Calculations on SnTiV2 (space group Ama2) with DFT (r2SCAN) yield an abs(m_spin) on Ti (SOC) of 0.18 μ_B.
Calculations on divanadium trisulfide (space group P-1) with DFT (r2SCAN) yield a V 3d projected DOS at the Fermi level (states/eV per V atom) of 0.45 and a S 3p projected DOS at the Fermi level (states/eV per S atom) of 0.13.
Calculations on Br6HPdRb (space group P-1) with r2SCAN+rVV10 yield a H quadrupolar coupling constant CQ (absolute value) of 0.032 MHz and a maximum hydrogen nuclear quadrupole resonance (NQR) frequency of 0.026 MHz.
Calculations on SrGe3Se4 (space group Pm) with r2SCAN+rVV10 yield a bulk elastic modulus of 38 GPa.
Calculations on Na2NpO6Ti (space group P4mm) with DFT (r2SCAN) yield an electron effective mass mn* (density of states) of 3.4 mₑ, an effective density of states for electrons at T = 300 K of 1.6e+20 per cm³, a spacing of the two lowest conduction bands in the spin channel of the CBM of 0.15 eV, a hole density-of-states effective mass of 37 mₑ, a hole effective density of states (Nv) at 300 K of 5.7e+21 per cm³ and an energy separation to the next valence band of the same spin of 0.42 eV.
With DFT (r2SCAN), we obtain for Co2Ga (space group I4/mmm) a log-log slope of magnetic moment versus volume of 0.83 and a bulk modulus of 157 GPa.
Calculations on C28H18N6O10Zn2 (space group P-1) with r2SCAN+rVV10 yield a volume per atom of 10 Å^3/atom.
Calculations on ordered K0.5Na0.5ScCl4 (space group P2/m) with r2SCAN+rVV10 yield a ΔE(VB1–VB2) of 0.00 eV.